Simulation summary

hexagonal ThPtIn in P6̄2m, neutral thorium vacancy, 27-atom cell by r2SCAN+D3(BJ) → electronic density of states near the Fermi level (within about 0.4 eV) 0.545 states/eV per atom
tetragonal Ca₅Ge₃ in I4/mcm, antimony substituting for germanium (8-fold site), 1 in 12 by HSEsol → electronic density of states near the Fermi level (within about 0.4 eV) 0.169 states/eV per atom
cubic Mo₆IrCu in Pm3̄, neutral molybdenum vacancy, 32-atom cell by r2SCAN+SOC → electronic density of states near the Fermi level (within about 0.4 eV) 0.898 states/eV per atom
rhombohedral Mg₂CoZn₃ in R3̄m, neutral magnesium vacancy, 24-atom cell by DFT (PBEsol) → electronic density of states near the Fermi level (within about 0.4 eV) 0.491 states/eV per atom
hexagonal V₅BGe₃ in P6₃/mcm, carbon substituting for boron, 1 in 4 by HSE12s → electronic density of states near the Fermi level (within about 0.4 eV) 0.520 states/eV per atom
tetragonal Ba₄Ti₄P₇N in I4̄2m by DFT (PBEsol) → electronic density of states near the Fermi level (within about 0.4 eV) 0.230 states/eV per atom, excess enthalpy over a mechanical mixture of P4/nmm BaTiN₂ and P4/nmm BaTiP₂ 38.57 meV/atom
orthorhombic Sc₂Zn₃In₃ in Pmmm, niobium substituting for scandium, 25% Nb by MS-PBEl → electronic density of states near the Fermi level (within about 0.4 eV) 0.357 states/eV per atom
rhombohedral Sr₂Pt₃Sn in R3̄m, neutral strontium vacancy, 24-atom cell by r2SCAN meta-GGA → electronic density of states near the Fermi level (within about 0.4 eV) 0.414 states/eV per atom
tetragonal ZrAuAl₂ in P4/mmm by r2SCAN+D3(BJ)+SOC → electronic density of states near the Fermi level (within about 0.4 eV) 0.369 states/eV per atom
monoclinic Sc₃AsTe₃ in P2₁/m, neutral arsenic vacancy, 28-atom cell by MS-PBEl → electronic density of states near the Fermi level (within about 0.4 eV) 0.255 states/eV per atom
trigonal TiMoCN in P3 by HSE03 → electronic density of states near the Fermi level (within about 0.4 eV) 0.310 states/eV per atom
NiAs-type SnCu, indium substituting for tin, 12.5% In by HSE06 hybrid DFT → electronic density of states near the Fermi level (within about 0.4 eV) 0.290 states/eV per atom
Y5Sn3 in P63/mcm, As substituting for Sn, 1 in 12 by HSE06 hybrid DFT → electronic density of states near the Fermi level (within about 0.4 eV) 0.470 states/eV per atom
TaMoN in P4/nmm, Zr substituting for Mo, 1 in 8 by r2SCAN meta-GGA → electronic density of states near the Fermi level (within about 0.4 eV) 0.304 states/eV per atom
rhombohedral CaPd₄Ga₂Al in R3̄m, neutral gallium vacancy, 32-atom cell by HSE06 hybrid DFT (remark: doubtful) → electronic density of states near the Fermi level (within about 0.4 eV) 0.332 states/eV per atom
hexagonal Pt₂Si₃ in P6₃/mmc by r2SCAN+SOC → electronic density of states near the Fermi level (within about 0.4 eV) 0.258 states/eV per atom
tetragonal La₂Au₃ZnGa₄ in P4̄m2, neutral hydrogen interstitial defect, 30-atom cell by r2SCAN meta-GGA → electronic density of states near the Fermi level (within about 0.4 eV) 0.404 states/eV per atom
NbMo15 in Pm-3m by DFT (PBEsol) → electronic density of states near the Fermi level (within about 0.4 eV) 0.608 states/eV per atom
cubic BaPdP in P2₁3, neutral native phosphorus interstitial, 24-atom cell by OFR2 → electronic density of states near the Fermi level (within about 0.4 eV) 0.430 states/eV per atom
La4Ni3Sb8 in P-4m2 by HSEsol → electronic density of states near the Fermi level (within about 0.4 eV) 0.449 states/eV per atom
L21 NbRu₂Al, antimony substituting for ruthenium, 1 in 16 by SOGGA → electronic density of states near the Fermi level (within about 0.4 eV) 0.457 states/eV per atom
triclinic CoPtSe₄ in P1 by r2SCAN meta-GGA → electronic density of states near the Fermi level (within about 0.4 eV) 0.371 states/eV per atom
Mg3IrZn8 in Cm, neutral C interstitial, 36-atom cell by DFT (PBEsol) → electronic density of states near the Fermi level (within about 0.4 eV) 0.248 states/eV per atom
tetragonal Pt₃Al in P4/mbm, tungsten substituting for platinum (site 3 of 3), 1 in 24 by HSE12s (remark: doubtful: the cells may differ in a second way, such as a distortion that only some of them made, so their differences needn't come from the stated change) → electronic density of states near the Fermi level (within about 0.4 eV) 0.375 states/eV per atom